omega-phase Ti | OFR2 | calculated band gap: 0.00 eV [observed: Ti (P63/mmc): band gap 0 eV (a metal, no gap)]